Calculated properties

Crystal, Symmetry, Case, experiment, Functional, Remark, Result
tetragonal ordered Al0.5Ga0.5P, P-4m2, -, -, PBE+D3(BJ), -, ΔH_mix relative to AlP (F-43m) and GaP (F-43m) 2.845 meV per atom
monoclinic As2Te3, C2/m, "Mg_As defect (next to 6 Te), 1 out of 12", -, r2SCAN+rVV10, -, ΔE_sub -1.42 eV
tetragonal ordered NaBr0.75Cl0.25, P4/mmm, "Xe_i^0 defect, +1% biaxial strain in the (001) plane, 32-atom supercell", -, DFT-PBEsol, -, maximum change in position of a host atom 2.133 Å
rhombohedral Sb2SSeTe, R3m, -, -, PBE+D3(BJ), -, calculated largest Eg near the Fermi energy 0.496 eV; calculated HOMO-LUMO gap 0.496 eV
rhombohedral ordered Ba0.5Sr0.5F2(11-20) slab, R-3m, 4.3 Å thick, -, HSE06@PBE, -, calculated smallest direct gap 7.733 eV
monoclinic ordered Bi2S0.5Se2.5, Pm, "atomically thin sheet, 2-layer slab", -, r2SCAN+D3(BJ), doubtful, ionisation energy 5.73 eV
rutile VO2, P42/mnm, "(001) surface, 5.4 Å film", VO2 (P21/c): work function = 4.81 eV, revPBE, -, WF 4.66 eV
cubic In2Ge2O7, Fd-3m, "O_i^0 defect, 44-atom supercell, referenced to the pure elements", -, DFT-PBE, -, energy of formation 2.06 eV